Calculated properties

- zinc-blende GaSb (F-43m), Ti on Ga's site, in the growth that favours it most, with chemical potentials relative to the elements of -1.04 eV for Ti and -0.25 eV for Ga: r2SCAN+rVV10 with HSE06 band edges (remark: an unsure finite-size correction; not checked against measurements) formation energy with Fermi level at valence band top (charge +1) 1.61 eV, formation energy with Fermi level at valence band top (charge 0) 1.77 eV, formation energy with Fermi level at valence band top (charge -1) 2.36 eV, formation energy with Fermi level in mid gap 1.77 eV
- rutile TiO2, bromine atom occupying an oxygen lattice site, in the growth that favours it most, with chemical potentials relative to the elements of -1.1 eV for Br and -3.71 eV for O: r2SCAN with HSE06 band edges (remark: not converged with the cell's size; not checked against measurements) formation energy with Fermi level at valence band top (charge +1) 0.17 eV, formation energy with Fermi level in mid gap 1.85 eV
- tetragonal PbTiO3 (P4mm), tantalum atom occupying a lead lattice site, in the growth that favours it most, with chemical potentials relative to the elements of -4.48 eV for Ta and 0 eV for Pb: r2SCAN with HSE06 band edges + a polaron self-interaction correction (remark: not checked against measurements) formation energy with Fermi level at valence band top (charge +2) -0.60 eV
- monoclinic As2Te3, hydrogen atom occupying a tellurium lattice site, on the 4i site with 3 As neighbours at a mean 2.80 Å, in the growth that favours it most, with chemical potentials relative to the elements of -0.71 eV for H and -0.01 eV for Te: r2SCAN+rVV10 with HSE06 band edges (remark: a lower state may be missing; not checked against measurements) formation energy with Fermi level at valence band top (charge +1) 1.22 eV, formation energy with Fermi level at valence band top (charge 0) 1.85 eV, formation energy with Fermi level at valence band top (charge -1) 2.39 eV, formation energy with Fermi level in mid gap 1.60 eV
- Al7 In1 N8 (Cm), tantalum atom occupying an aluminum lattice site, an ordered alloy, on the 4b site with 4 N neighbours at a mean 1.90 Å, with chemical potentials relative to the elements of -3.05 eV for Ta and -3.06 eV for Al: r2SCAN with HSE06 band edges (remark: not checked against measurements) formation energy with Fermi level at valence band top (charge +2) -2.98 eV, formation energy with Fermi level at valence band top (charge +1) 0.24 eV, formation energy with Fermi level at valence band top (charge 0) 4.17 eV, formation energy with Fermi level at valence band top (charge -1) 8.79 eV, formation energy with Fermi level at valence band top (charge -2) 13.92 eV, formation energy with Fermi level in mid gap 1.55 eV
- Mg1 O1 (Fm-3m), interstitial lithium, in the growth that favours it most, with chemical potentials relative to the elements of -0.04 eV for Li: r2SCAN with HSE06 band edges (remark: a lower state may be missing; not checked against measurements) formation energy with Fermi level at valence band top (charge +1) -1.28 eV, formation energy with Fermi level in mid gap 1.99 eV
- Al1 As4 In3 (P-43m), molybdenum atom occupying an aluminum lattice site, an ordered alloy, in the growth that favours it most, with chemical potentials relative to the elements of -0.35 eV for Mo and -0.92 eV for Al: r2SCAN+rVV10 with HSE06 band edges (remark: not checked against measurements) formation energy with Fermi level at valence band top (charge +3) 2.11 eV, formation energy with Fermi level at valence band top (charge +1) 1.42 eV, formation energy with Fermi level in mid gap 1.94 eV
- rhombohedral YOF (R-3m), silicon atom occupying an oxygen lattice site, in the growth that favours it most, with chemical potentials relative to the elements of -0.2 eV for Si and -5.53 eV for O: r2SCAN with HSE06 band edges (remark: an unsure finite-size correction; not checked against measurements) formation energy with Fermi level at valence band top (charge +6) -17.24 eV, formation energy with Fermi level at valence band top (charge +5) -13.27 eV, formation energy with Fermi level at valence band top (charge +4) -9.53 eV, formation energy with Fermi level at valence band top (charge +3) -5.63 eV, formation energy with Fermi level at valence band top (charge -4) 28.75 eV, formation energy with Fermi level in mid gap 2.68 eV
- hexagonal GaN, chlorine atom occupying a nitrogen lattice site, in the growth that favours it most, with chemical potentials relative to the elements of -1.82 eV for Cl and -1.3 eV for N: r2SCAN with HSE06 band edges (remark: not converged with the cell's size; not checked against measurements) formation energy with Fermi level at valence band top (charge +2) -1.33 eV, formation energy with Fermi level in mid gap 1.88 eV
- B1 N1 (F-43m), phosphorus atom occupying a boron lattice site, in the growth that favours it most, with chemical potentials relative to the elements of 0 eV for P and -1.6 eV for B: r2SCAN with HSE06 band edges (remark: an unsure finite-size correction; not checked against measurements) formation energy with Fermi level at valence band top (charge +2) -1.25 eV, formation energy with Fermi level in mid gap 4.54 eV
- cuprite Cu2O, gallium atom occupying a copper lattice site, in the growth that favours it most, with chemical potentials relative to the elements of -2.9 eV for Ga and 0 eV for Cu: r2SCAN with HSE06 band edges (remark: not checked against measurements) formation energy with Fermi level at valence band top (charge +1) 2.18 eV, formation energy with Fermi level at valence band top (charge 0) 3.07 eV, formation energy with Fermi level in mid gap 3.07 eV
- Al3 N4 Y1 (Cm), cobalt atom occupying an yttrium lattice site, an ordered alloy, in the growth that favours it most, with chemical potentials relative to the elements of 0 eV for Co and -2.89 eV for Y: r2SCAN with HSE06 band edges (remark: the host itself is unstable; the chemical potentials are unsure; the defect may not keep this charge in a larger cell; an unsure finite-size correction; not checked against measurements) formation energy with Fermi level at valence band top (charge +3) -1.41 eV
- As1 Ge1 Se1 (Pnna), interstitial iron, in the growth that favours it most, with chemical potentials relative to the elements of -0.28 eV for Fe: r2SCAN+rVV10 with HSE06 band edges (remark: a lower state may be missing; not checked against measurements) formation energy with Fermi level at valence band top (charge +3) 0.03 eV, formation energy with Fermi level at valence band top (charge +2) -0.30 eV, formation energy with Fermi level at valence band top (charge +1) 0.43 eV, formation energy with Fermi level at valence band top (charge 0) 1.97 eV, formation energy with Fermi level at valence band top (charge -1) 4.14 eV, formation energy with Fermi level at valence band top (charge -3) 8.63 eV
- Al7 N8 Sc1 (Cm), zinc atom occupying a scandium lattice site, an ordered alloy, in the growth that favours it most, with chemical potentials relative to the elements of 0 eV for Zn and -3.33 eV for Sc: r2SCAN with HSE06 band edges + a polaron self-interaction correction (remark: the host itself is unstable; the chemical potentials are unsure; not checked against measurements) formation energy with Fermi level at valence band top (charge 0) 1.22 eV
- beta-Si3N4 (P63/m), Bi on Si's site, in the growth that favours it most, with chemical potentials relative to the elements of 0 eV for Bi and -1.6 eV for Si: r2SCAN with HSE06 band edges (remark: not converged with the cell's size; not checked against measurements) formation energy with Fermi level at valence band top (charge +1) 5.03 eV, formation energy with Fermi level at valence band top (charge 0) 6.90 eV, formation energy with Fermi level at valence band top (charge -1) 8.81 eV, formation energy with Fermi level at valence band top (charge -2) 13.66 eV, formation energy with Fermi level in mid gap 5.93 eV
- diamond cubic Si (Fd-3m), substitutional lithium, in the growth that favours it most, with chemical potentials relative to the elements of -0.42 eV for Li and 0 eV for Si: r2SCAN with HSE06 band edges (remark: not checked against measurements) formation energy with Fermi level at valence band top (charge +1) 3.25 eV, formation energy with Fermi level at valence band top (charge 0) 3.52 eV, formation energy with Fermi level at valence band top (charge -1) 4.24 eV, formation energy with Fermi level at valence band top (charge -2) 5.40 eV, formation energy with Fermi level in mid gap 3.52 eV